{"formula": "amorphous InGaZnO4", "case": "96 O atoms, defect-free, quenched sample 2", "xc": "r2SCAN", "remark": "not checked against measurements; a learned potential made the glass", "initial-state ΔBE(O 1s), avg. of the 9 atoms bonded to 2 Ga + 1 Zn vs. avg. of all O [eV]": -0.04, "initial-state ΔBE(O 1s), avg. of the 5 atoms bonded to 1 Ga + 2 Zn vs. avg. of all O [eV]": -0.16, "initial-state ΔBE(O 1s), avg. of the 6 atoms bonded to 2 In + 1 Ga vs. avg. of all O [eV]": -0.13, "avg. O 1s ΔBE vs. overall mean (initial state, 12 sites bonded to 2 In + 1 Ga + 1 Zn) [eV]": 0.29, "initial-state ΔBE(O 1s), avg. of the 5 atoms bonded to 2 In + 1 Zn vs. avg. of all O [eV]": -0.47, "initial-state ΔBE(O 1s), avg. of the 3 atoms bonded to 3 In vs. avg. of all O [eV]": -0.23}
{"formula": "amorphous mixed oxide of indium, gallium and zinc in the atomic proportions 2:1:1", "case": "11 O atoms (those within 4 Å of the defect) at an O vacancy holding one H (charge +1; as H on metal; the missing O was bonded to 3 In and 1 Zn; nearest metals In at 1.9 Å, In at 2.5 Å, Zn at 2.6 Å, In at 2.7 Å and In at 3.3 Å)", "xc": "r2SCAN", "remark": "not checked against measurements; a learned potential made the glass; includes a lasting rearrangement of the glass; without the cell's charged background, about 0.2 eV higher per unit of positive charge", "average initial-state O 1s BE shift vs. the same atoms in the defect-free cell [eV]": 0.08}